Simulation summary

Crystal, System, Functional, Remark, C_Q(¹¹⁵In) [MHz]
amorphous InGaZnO4 (cooled at 270 K/ps), "In atom (bonded to 6 O at 2.09 to 2.19 Å), defect-free, quenched sample 7", LAK on r²SCAN geometries, "such values missed their lab check, which had only other elements; a learned potential made the glass; the sign means little, as η is near 1", 138